| Crystal | Space group | System | Functional | Remark | Result |
|---|---|---|---|---|---|
| amorphous In-Ga-Zn-O (In:Ga:Zn = 1:1:2) | - | Zn atom (bonded to 4 O; 2.57 Å from the defect) at interstitial H (charge +1; as a hydroxyl; nearest metals Zn at 2.5 Å, Zn at 2.6 Å, Zn at 2.6 Å, Zn at 2.9 Å and Zn at 3.0 Å) | HSE06 on r²SCAN geometries | such values missed their lab check; a learned potential made the glass; includes a lasting rearrangement of the glass | ⁶⁷Zn quadrupolar coupling constant C_Q 24.7 MHz |
| the gas-phase dissociation AcOnBu → CH3CH2CH2CH2OCO + CH3 | - | parent molecule: butyl acetate | r²SCAN-D4//ωB97X-D3(BJ) | not checked against measurements | D_0 3.69 eV |
| gas-phase dissociation Si(iBu)F2 → SiF2 + iBu | - | - | CCSD(T)//ωB97X-D3(BJ) | not checked against measurements | D_0 1.63 eV |
| ZrSi₂ (zirconium disilicide) | Cmcm, No. 63 | B in an interstitial position | DFT (r2SCAN) | not checked against measurements | formation energy above that of the most favorable B site, at the Zr-rich extreme where the formation energy of a native defect falls to zero 3.10 eV; formation energy above that of the most favorable B site, at the Si-rich extreme where the formation energy of a native defect falls to zero 1.53 eV; formation energy above that of the most favorable B site, for chemical potentials at the middle of their allowed range 2.31 eV |